We ran PBEsol on cotunnite-type strontium hydride (space group Pnma, #62) and found that its calculated largest energy gap near the Fermi level is 2.981 eV and its calculated electronic gap between occupied and empty levels is 2.981 eV.